Compound, Case, Method, Remark, Decadic logarithm of the rate constant for the forward step in s⁻¹ at 250 °C
bare ruthenium(0001), "reaction C2H5O* → C2H5* + O* at a full inhibitor layer of ethanol (bound by EtOH → C2H5O* + ½ H2; 5.7 per nm²), slab cell with a surface area of 1.57 nm²", transition-state theory on optB88-vdW//r2SCAN+rVV10, r2SCAN+rVV10 missed its lab check on layers' densities and losses; the reference surface relaxed to a lower form; with estimated vibrations, 0.1
clean TiN (100) facet, "reaction C2H3O2* → C2H3O* + O* at a full inhibitor layer of acetic acid (bound by AcOH → C2H3O2* + ½ H2; 5.6 per nm²), slab cell with a surface area of 1.78 nm²", transition-state theory on rev-vdW-DF2//r2SCAN+rVV10, r2SCAN+rVV10 missed its lab check on layers' densities and losses, -8.6
amorphous Si3N4 surface with 4.3 NH2 nm⁻² and 4.3 NH nm⁻², "reaction C7H5O2* + H* → C6H6 + CO2* at a full inhibitor layer of benzoic acid (bound by PhCOOH + NH2* → C7H5O2* + NH3; 4.3 per nm²), slab cell with a surface area of 1.16 nm²", transition-state theory on HSE06-D3(BJ)//r2SCAN+rVV10, r2SCAN+rVV10 missed its lab check on layers' densities and losses; its edge-sharing tetrahedra may be unusually reactive; one patch of a glass that a learned potential made; the slab has a lower form; with estimated vibrations, -25.1
a-TiO2 (4.1 OH/nm²), "reaction C4H9S* → C4H8 + S* + H* at a full inhibitor layer of butanethiol (bound by BuSH + OH* → C4H9S* + H2O; 2.7 per nm²), slab cell with a surface area of 1.46 nm²", transition-state theory on optB88-vdW//r2SCAN+rVV10, r2SCAN+rVV10 missed its lab check on layers' densities and losses; one patch of a glass that a learned potential made; with estimated vibrations, -5.4